Calculated properties

Within r2SCAN, a neutral C vacancy in Sc2Cr2C3 (C2/m) is found to have a change of the net moment by a vacancy of 0.00 μB.

Within r2SCAN+rVV10, a neutral oxygen vacancy (V_O) in garnet-type Na3Fe3Te2O12 is found to have a change of the net moment by a vacancy of 0.00 μB.

A neutral Sc vacancy in Sc18Co8Ga4GeSi (P4/mmm) was studied in r2SCAN, where its change of the net moment by a vacancy equals -2.76 μB.

A neutral nitrogen vacancy (V_N) in NaSi6N4 (P1, triclinic) was studied in r2SCAN, where its change of the net moment by a vacancy equals 0.00 μB.

Within r2SCAN+U, a neutral vanadium vacancy (Vac_V) in V2SiO4 (Fd-3m, cubic) is found to have a change of the net moment by a vacancy of 1.02 μB.

Within r2SCAN, a neutral tin vacancy (V_Sn) in ordered Sn0.25Ge0.5Si0.25 (Cmcm, orthorhombic) is found to have a change of the net moment by a vacancy of 0.00 μB.

A neutral O vacancy in La2Zr2O7 (Fd-3m) was studied in r2SCAN, where its change of the net moment by a vacancy equals 0.00 μB.

Within r2SCAN, a neutral Hf vacancy in Hf3Zn5 (R-3m) is found to have a change of the net moment by a vacancy of 0.76 μB.

A neutral Ca vacancy in CsCaAu2As2 (P-3m1) was studied in r2SCAN, where its change of the net moment by a vacancy equals 0.00 μB.

Within r2SCAN, a neutral gallium vacancy (V_Ga) in K3Ga3As4O12 (I-43d, cubic) is found to have a change of the net moment by a vacancy of 3 μB.

Within r2SCAN, a neutral O vacancy in Ta2Te2O11 (Pnma) is found to have a change of the net moment by a vacancy of 0.00 μB.

Within r2SCAN, a neutral silver vacancy (V_Ag) in KAgSe (P6_3/mmc, hexagonal) is found to have a change of the net moment by a vacancy of 0.00 μB.

Within r2SCAN+rVV10, a neutral silver vacancy (V_Ag) in Cs2AgTaTe4 (Fddd, orthorhombic) is found to have a change of the net moment by a vacancy of 0.00 μB.

Within r2SCAN+U, a neutral Si vacancy in Ca7Mn8Si17O48 (P1) is found to have a change of the net moment by a vacancy of 0.00 μB.

A neutral oxygen vacancy (V_O) in KAg3GaTa3O12 (P2_1/m, monoclinic) was studied in PBEsol, where its change of the net moment by a vacancy equals -2.19 μB.

Within r2SCAN+rVV10, a neutral N vacancy in Sc4ZrN5 (I4/m) is found to have a change of the net moment by a vacancy of 0.00 μB.

Within r2SCAN, a neutral O vacancy in NdRuO3 (Pnma) (remark: 4f moments left out) is found to have a change of the net moment by a vacancy of 0.00 μB.

A neutral nitrogen vacancy (V_N) in Be4TiN4 (P2/c, monoclinic) was studied in r2SCAN, where its change of the net moment by a vacancy equals 1 μB.

Within r2SCAN, a neutral indium vacancy (V_In) in Th3IrIn5 (P-62m, hexagonal) is found to have a change of the net moment by a vacancy of 0.00 μB.

A neutral oxygen vacancy (V_O) in PdHfO4 (P2/c, monoclinic) was studied in r2SCAN, where its change of the net moment by a vacancy equals 0.00 μB.

A neutral terbium vacancy (V_Tb) in CeTbSe3 (Fddd, orthorhombic) was studied in r2SCAN (remark: 4f moments left out), where its change of the net moment by a vacancy equals 0.29 μB.

Within r2SCAN, a neutral antimony vacancy (V_Sb) in K2BiSbTe4 (R-3m, rhombohedral) is found to have a change of the net moment by a vacancy of 1 μB.

A neutral nitrogen vacancy (V_N) in MnScN (P4/nmm, tetragonal) was studied in r2SCAN, where its change of the net moment by a vacancy equals -0.21 μB.

Within r2SCAN, a neutral oxygen vacancy (V_O) in CuMo2SbO8 (C2/c, monoclinic) is found to have a change of the net moment by a vacancy of 0.00 μB.

A neutral N vacancy in ZrTa2N (P4/nmm) was studied in r2SCAN, where its change of the net moment by a vacancy equals 0.00 μB.

Within r2SCAN+U, a neutral oxygen vacancy (V_O) in Ba2NiNbO6 (R-3m, rhombohedral) is found to have a change of the net moment by a vacancy of 2 μB.

A neutral O vacancy in Li2MgHfO4 (I-4m2) was studied in r2SCAN, where its change of the net moment by a vacancy equals 0.00 μB.

Within r2SCAN+rVV10, a neutral oxygen vacancy (V_O) in SrBiSbO6 (P312, trigonal) is found to have a change of the net moment by a vacancy of 0.00 μB.

A neutral nitrogen vacancy (V_N) in Al35NbN36 (P3m1, trigonal) was studied in r2SCAN, where its change of the net moment by a vacancy equals -1 μB.

Within r2SCAN, a neutral nitrogen vacancy (V_N) in CuZn19SnGe19N40 (P1, triclinic) is found to have a change of the net moment by a vacancy of -1.22 μB.

A neutral Co vacancy in Zr12Co15Al32 (P4/mmm) was studied in r2SCAN, where its change of the net moment by a vacancy equals 5.74 μB.

A neutral carbon vacancy (Vac_C) in NbVC (P3m1, trigonal) was studied in r2SCAN, where its change of the net moment by a vacancy equals 0.00 μB.